Calculated properties

| formula | space group | system | experimental value | theory | remark | result |
|---|---|---|---|---|---|---|
| tetragonal Y4Pd4AlBi | No. 83 | - | - | MACE-MPA-0 (machine-learned potential) | - | elastic constant C44 31.29 GPa |
| trigonal ZrSi3C2Ge2 | No. 156 | - | - | DFT-LDA | - | density of states within about 0.2 eV of the Fermi level 0.329 states/eV per atom |
| cubic CsAu | No. 221 | uniaxially strained by -1.5% along [111] | - | DFT (PBEsol) | - | hole mass (harmonic mean over directions) 0.102 m_e |
| orthorhombic GaAl4P5 | No. 44 | - | - | DFT (PBEsol) | - | volume 20.4 Å³ per atom |
| orthorhombic RbCaBr2I | No. 51 | - | - | DFT (PBE) | - | lowest optical phonon at the zone centre (negative if imaginary) -29.13 cm⁻¹ |
| trigonal Ge2V2O5 | No. 164 | - | - | HSE06 hybrid DFT | - | largest spin moment on one atom 1.161 μB |
| trigonal WMoS2Se2 | No. 156 | - | - | GFN1-xTB (tight binding) | doubtful: it relaxed to a cell whose proportions differ from the given one's by over 8% | volume 18.2 Å³ per atom |
| tetragonal HfTaC2 | No. 123 | - | - | revPBE | without LO-TO splitting | highest zone-center phonon frequency 625 cm⁻¹ |
| trigonal MoSi2C3 | No. 156 | under biaxial strain of +1% in the (0001) plane | - | WC | - | volume 11.4 Å³ per atom |
| B3 MgO | - | - | MgO (Fm-3m): band gap = 7.8 eV (direct) | GW (G₀W₀@PBE) | - | calculated band gap 5.76 eV |
| BaReO3 | P63mc | on the lattice of SrReO3 | - | DFT (PBEsol) | - | mean distance to the nearest neighbour 2.162 Å; mean distance from the Ba site to its 3 nearest neighbours 2.799 Å |
| cubic TaNbCo4 | No. 216 | uniaxially strained by -1% along [001] | - | PET-OMat-S (machine-learned potential) | - | volume 12.6 Å³ per atom |
| Mg4PbSiO8 | F-43m | +3% biaxial strain in the (111) plane, other dimensions held | - | mBJ | - | calculated smallest direct gap 2.742 eV |
| rhombohedral IrCo3Si4 | No. 146 | - | - | SevenNet-0 (machine-learned potential) | - | bulk modulus 205 GPa |
| 1T-HfS2 | No. 164 | under biaxial strain of -1% in the (0001) plane | - | PET-MAD-S 1.6+D3(BJ) (machine-learned potential) | - | energy relative to the unstrained cell 2.337 meV/atom; mean in-plane stress, positive in tension -1.720 GPa |
| rhombohedral SrAg4PSb | No. 160 | under biaxial strain of -1% in the (0001) plane | - | DFT (PBE) | - | density of states within about 0.2 eV of the Fermi level 0.164 states/eV per atom |
| 21R-SiC | No. 160 | uniaxial ε_[0001] = +1.5%, ε⊥ = 0 | - | non-SCC DFTB (tight binding) | - | energy relative to the unstrained cell 3.326 meV/atom; uniaxial stress, positive in tension 6.343 GPa |
| trigonal ScTaSe2Te2 | No. 156 | uniaxially strained by +1% along [11-20] | - | PBE+D3(BJ) | doubtful: the k-mesh, or the interpolation on it, may be too coarse | density of states within about 0.2 eV of the Fermi level 0.645 states/eV per atom |
| monoclinic WMoSe2Te2 | No. 11 | under biaxial strain of -1.6% in the (001) plane | - | DFT (PBE) | - | density of states within about 0.4 eV of the Fermi level 0.310 states/eV per atom |
| cubic YGa3 | No. 221 | - | - | DFT (PBEsol) | - | density 6.642 g/cm³; mean distance to the nearest neighbour 2.976 Å; lattice constant a 4.208 Å; mean distance from the Ga site to its 12 nearest neighbours 2.976 Å |
| orthorhombic La3Sn4 | No. 63 | uniaxially strained by -1.5% along [010] | - | DFT (PBE) | - | volume 31.2 Å³ per atom |
| tetragonal Ba2PbHfO6 | No. 123 | - | - | DFT (PBEsol) | doubtful | hole mass (harmonic mean over directions) 1.170 m_e |
| CsAuBr2Cl | Cm | - | - | DFT (PBEsol) | - | volume 31.8 Å³ per atom |
| orthorhombic Hf3ZrO8 | No. 38 | - | - | r2SCAN meta-GGA | - | longest distance from Hf to its first shell of neighbours 2.055 Å |
| orthorhombic CdZn3S2Se2 | No. 35 | under biaxial strain of +2.4% in the (100) plane | - | DFT (PBE) | - | mean electron effective mass 0.11 electron masses |
| rhombohedral Hf2Zr2C3N | No. 160 | uniaxially strained by +0.75% along [0001] | - | DFT (PBE) | - | volume 12.7 Å³ per atom |
| tetragonal AuZr2 | No. 139 | - | - | r2SCAN meta-GGA | - | density of states within about 0.2 eV of the Fermi level 0.447 states/eV per atom; mean Fermi velocity 4.499 10⁵ m/s |
| rhombohedral Hf3TiN4 | No. 166 | under biaxial strain of +2% in the (0001) plane | - | PET-MAD-S 1.6 (machine-learned potential) | - | energy relative to the unstrained cell 10.09 meV/atom; mean in-plane stress, positive in tension 7.162 GPa |
| tetragonal KGaSe2 | No. 122 | under biaxial strain of +1.6% in the (001) plane | - | PBE+D3(BJ) | - | calculated band gap 1.67 eV |
| cubic Al4AsSb3 | No. 215 | - | - | r2SCAN meta-GGA | - | mean electron effective mass 0.18 electron masses |
| orthorhombic Si7C | No. 38 | under biaxial strain of -1.2% in the (001) plane | - | MS2 | - | density of states within about 0.2 eV of the Fermi level 0.038 states/eV per atom |
| cubic Au3Cu | No. 221 | under biaxial strain of +1.5% in the (001) plane | - | DFT (PBE) | without LO-TO splitting | highest zone-center phonon frequency 151 cm⁻¹ |